With rVV10, we obtain for P substituting for S (2-fold site) in PdGeS2Se (space group C2/m) (1 in 12) a total spin moment per cell of 1 μB and a max. atomic spin moment m_s of 0.416 μB.